Calculated properties

RbAl(SO₄)₂ [P3̄m1, no. 164] by r²SCAN => gap slope with pressure 143 meV/GPa, theoretical gap slope with log volume -4.30 eV, theoretical least direct gap slope with log volume -4.33 eV, hydrostatic bulk modulus 29.9 GPa
Ba₃ZnIrO₆ [C2/c, no. 15] by r²SCAN => gap slope with pressure -32.8 meV/GPa, theoretical gap slope with log volume 3.14 eV, log moment slope with log volume 0.07, hydrostatic bulk modulus 95.5 GPa
WMo2Se2S4 [P3m1] by r2SCAN+rVV10 => gap slope with pressure 49.1 meV/GPa, theoretical gap slope with log volume -1.78 eV, theoretical least direct gap slope with log volume -1.78 eV, hydrostatic bulk modulus 36.2 GPa
C20H22N2O10S2Zn [C2/m] by r2SCAN+rVV10 => gap slope with pressure -47.5 meV/GPa, theoretical gap slope with log volume 0.78 eV, theoretical least direct gap slope with log volume 0.54 eV, hydrostatic bulk modulus 16.4 GPa
rocksaline MgMoN₂ by r²SCAN => gap slope with pressure 9.5 meV/GPa, theoretical gap slope with log volume -2.49 eV, theoretical least direct gap slope with log volume -0.48 eV, hydrostatic bulk modulus 264 GPa
C24H26Co [P-1] by r2SCAN+rVV10 => gap slope with pressure -152 meV/GPa, theoretical gap slope with log volume 1.43 eV, theoretical least direct gap slope with log volume 0.32 eV, hydrostatic bulk modulus 9.4 GPa
C6H7BrO4 [P21] by r2SCAN+rVV10 => gap slope with pressure -32.1 meV/GPa, theoretical gap slope with log volume 0.34 eV, theoretical least direct gap slope with log volume -0.02 eV, hydrostatic bulk modulus 10.5 GPa
BaHf(AsO₄)₂ [P3̄, no. 147] by r²SCAN => gap slope with pressure 63.3 meV/GPa, theoretical gap slope with log volume -2.20 eV, theoretical least direct gap slope with log volume -1.42 eV, hydrostatic bulk modulus 34.8 GPa
Tl₆TeO₆ [R3̄, no. 148] by r²SCAN => gap slope with pressure -28.2 meV/GPa, theoretical gap slope with log volume 0.94 eV, theoretical least direct gap slope with log volume 0.88 eV, hydrostatic bulk modulus 33.3 GPa
C₃₀H₃₄Co₂N₄O₈ [P1̄, no. 2] by r2SCAN+rVV10 => gap slope with pressure -33.1 meV/GPa, theoretical gap slope with log volume 0.54 eV, theoretical least direct gap slope with log volume 0.54 eV, log moment slope with log volume 0.00, hydrostatic bulk modulus 16.2 GPa
Rb2Al2Si3O10 [Fdd2] by r²SCAN => gap slope with pressure 221 meV/GPa, theoretical gap slope with log volume -6.53 eV, theoretical least direct gap slope with log volume -6.53 eV, hydrostatic bulk modulus 29.6 GPa
Rb2MnSe2 [Ibam] by r2SCAN+rVV10 => gap slope with pressure 136 meV/GPa, theoretical gap slope with log volume -3.32 eV, theoretical least direct gap slope with log volume -3.17 eV, log moment slope with log volume 0.12, hydrostatic bulk modulus 24.4 GPa
AgInGeTe₄ [I4̄, no. 82] by r2SCAN+rVV10 => gap slope with pressure -88.1 meV/GPa, theoretical gap slope with log volume 2.87 eV, theoretical least direct gap slope with log volume -1.05 eV, hydrostatic bulk modulus 32.6 GPa
Sr₃LaAs₃ [P2₁3, no. 198] by r2SCAN+rVV10 => gap slope with pressure -46.7 meV/GPa, theoretical gap slope with log volume 2.12 eV, theoretical least direct gap slope with log volume 2.12 eV, hydrostatic bulk modulus 45.4 GPa
Cs₃Bi₇Se₁₂ [Cm, no. 8] by r2SCAN+rVV10 => gap slope with pressure -18.2 meV/GPa, theoretical gap slope with log volume 0.57 eV, theoretical least direct gap slope with log volume 0.57 eV, hydrostatic bulk modulus 31.3 GPa
NbOIBr₂ [C2, no. 5] by r2SCAN+rVV10 => gap slope with pressure 9.4 meV/GPa, theoretical gap slope with log volume -0.15 eV, theoretical least direct gap slope with log volume -0.39 eV, hydrostatic bulk modulus 16.0 GPa
SrNbVO6 [P3] by r²SCAN => gap slope with pressure 4.2 meV/GPa, theoretical gap slope with log volume -0.36 eV, theoretical least direct gap slope with log volume -0.31 eV, hydrostatic bulk modulus 86.9 GPa
BiAs₃Se₆ [P2₁/m, no. 11] by r2SCAN+rVV10 => gap slope with pressure 22.6 meV/GPa, theoretical gap slope with log volume -0.59 eV, theoretical least direct gap slope with log volume 0.16 eV, hydrostatic bulk modulus 26.2 GPa
K3CoO2 [Pnma] by r²SCAN => gap slope with pressure 71.7 meV/GPa, theoretical gap slope with log volume -2.10 eV, theoretical least direct gap slope with log volume -2.11 eV, log moment slope with log volume 0.06, hydrostatic bulk modulus 29.2 GPa
AgBiTeSe [P63mc] by r2SCAN+rVV10 => gap slope with pressure 25.4 meV/GPa, theoretical gap slope with log volume -1.38 eV, theoretical least direct gap slope with log volume -1.38 eV, hydrostatic bulk modulus 54.2 GPa
Ca₅TaN₄F₂ [Amm2, no. 38] by r²SCAN => gap slope with pressure 19.6 meV/GPa, theoretical gap slope with log volume -1.40 eV, theoretical least direct gap slope with log volume 2.11 eV, log moment slope with log volume 0.00, hydrostatic bulk modulus 71.2 GPa
Mg₂HfSnO₆ [R3, no. 146] by r²SCAN => gap slope with pressure 40.1 meV/GPa, theoretical gap slope with log volume -7.01 eV, theoretical least direct gap slope with log volume -6.58 eV, hydrostatic bulk modulus 175 GPa
Sr₃CrN₄ [Pmn2₁, no. 31] by r²SCAN => gap slope with pressure 10.9 meV/GPa, theoretical gap slope with log volume -0.85 eV, theoretical least direct gap slope with log volume -1.11 eV, hydrostatic bulk modulus 78.2 GPa
MnSiS₄ [C2/m, no. 12] by r2SCAN+rVV10 => gap slope with pressure -39.3 meV/GPa, theoretical gap slope with log volume 1.11 eV, theoretical least direct gap slope with log volume 1.36 eV, log moment slope with log volume 0.21, hydrostatic bulk modulus 28.2 GPa
CrTiWO₆ [P4₂nm, no. 102] by r2SCAN+U => gap slope with pressure -3.1 meV/GPa, theoretical gap slope with log volume 0.76 eV, theoretical least direct gap slope with log volume 0.53 eV, log moment slope with log volume 0.21, hydrostatic bulk modulus 241 GPa
K2Ga3 [I4/mmm] by r²SCAN => gap slope with pressure 13.2 meV/GPa, theoretical gap slope with log volume -0.33 eV, theoretical least direct gap slope with log volume -0.81 eV, hydrostatic bulk modulus 25.2 GPa
Ag2MgSnSe4 [I-4] by r2SCAN+rVV10 => gap slope with pressure 25.3 meV/GPa, theoretical gap slope with log volume -1.31 eV, theoretical least direct gap slope with log volume -1.31 eV, hydrostatic bulk modulus 51.7 GPa
AgSbF₄ [I4₁md, no. 109] by r²SCAN => gap slope with pressure -89.9 meV/GPa, theoretical gap slope with log volume 2.93 eV, theoretical least direct gap slope with log volume 1.79 eV, hydrostatic bulk modulus 32.6 GPa
Sm₂SnS₅ [Pbam, no. 55] by r²SCAN (remark: 4f levels left out) => gap slope with pressure 1.1 meV/GPa, theoretical gap slope with log volume -0.09 eV, theoretical least direct gap slope with log volume -0.55 eV, hydrostatic bulk modulus 80.8 GPa
BaSrMgAsP [Cmc2₁, no. 36] by r2SCAN+rVV10 => gap slope with pressure -58.6 meV/GPa, theoretical gap slope with log volume 2.45 eV, theoretical least direct gap slope with log volume 2.04 eV, hydrostatic bulk modulus 41.8 GPa
LiNbF₆ [R3̄, no. 148] by r²SCAN => gap slope with pressure 68.8 meV/GPa, theoretical gap slope with log volume -0.61 eV, hydrostatic bulk modulus 8.8 GPa
C₁₆H₁₂CdN₆S₄ [P2₁/c, no. 14] by r2SCAN+rVV10 => gap slope with pressure 89.3 meV/GPa, theoretical gap slope with log volume -1.33 eV, theoretical least direct gap slope with log volume -1.33 eV, hydrostatic bulk modulus 14.9 GPa